Simulation summary

At the r²SCAN level, RhRu2O6 (C2/m) shows a ΔE_f of -1.1 eV/atom.
At the r2SCAN+U level, monoclinic MnGaO5B (#14) shows a volume per atom of 9 Å³/atom.
According to r²SCAN, rhombohedral Sc2GeTe (#166) has a first-step gravimetric H2 capacity of 0.93 %.
At the r2SCAN+rVV10 level, monoclinic Nb2TaTe5 (#12) (without spin polarization) shows a ΔE_f of -0.5 eV/atom.
According to r²SCAN, rhombohedral IrAuO4 (#166) has a volume per atom of 13 Å³/atom.
At the r2SCAN+D4 level, rhombohedral Bi2PoTe2 (#166) shows a volume per atom of 36 Å³/atom.
According to r²SCAN, orthorhombic Ta2In2O5 (#71) has a calculated band-gap energy of 0.0 eV.
According to r2SCAN+rVV10, AcPtPO (P4/nmm) (no spin) has a ΔE_f of -2.1 eV/atom.